Simulation summary

Ga-Zn-O in the amorphous phase (Ga:Zn at. ratio 1:2), O atom (neighbours Zn at 1.89 Å (which has 4 O), Zn at 1.92 Å (4 O), Zn at 2.00 Å (4 O), Zn at 2.13 Å (3 O); 3.31 Å from the defect) at an O vacancy (charge 0; the missing O was bonded to 1 Ga and 2 Zn; nearest metals Zn at 1.6 Å, Zn at 1.6 Å, Ga at 1.6 Å, Zn at 3.3 Å and Zn at 3.4 Å), 1 eV line broadening, absolute energy scale set by the measured peak of ZnO
functional: LAK with a full core hole on r2SCAN geometries
remark: not checked against measurements; a learned potential made the glass
absolute height of the 1st of 3 peaks in the oxygen K-edge absorption spectrum: 0.85 Mb
maximum cross-section σ$_{max}$ of O K-edge absorption peak 2 of 3: 0.61 Mb
absolute height of the 3rd of 3 oxygen K-edge absorption peaks: 0.42 Mb